VSnSe4 (P-3m1), +1.5% biaxial strain in the (0001) plane | PBE+D3(BJ) | total magnetic moment per atom: 0.19 μB per atom
Cr4V2O13 (Fmmm) | PBE+U | total magnetic moment per atom: 0.42 μB per atom
NaCl-type SmO, at 12 GPa | PW91 | total magnetic moment per atom: 2.90 μB per atom
B2 CoFe (Pm-3m), -3% uniaxial strain along [110], other dimensions held | WC | total magnetic moment per atom: 2.23 μB per atom [experiment: unstrained CoFe (CsCl type (B2), Pm-3m): saturation moment per atom 2.35 μB (atomically ordered)]